DFT results

Formula; Symmetry; System; Functional; Remark; Result
In3ScO6; R3, rhombohedral; -; r2SCAN; -; calculated bandgap 2.8 eV
TiHfC2; P4/mmm, tetragonal; neutral titanium-on-hafnium antisite (TiHf), pure-element reservoirs, 32-atom supercell; r2SCAN; -; energy of formation 0.2 eV
Bi4AgCoHf12; P-62m, hexagonal; -; MS2; doubtful: it includes the strain energy of another functional's geometry; ΔH_mix relative to Hf6CoBi2 (P-62m) and Hf6AgBi2 (P-62m) -31.45 meV per atom
AlGa3N3As; P3m1, trigonal; neutral gallium-on-arsenic antisite (GaAs), pure-element reservoirs, 32-atom supercell; PBE+D3(BJ); doubtful: it includes the strain energy of another functional's geometry; energy of formation -0.3 eV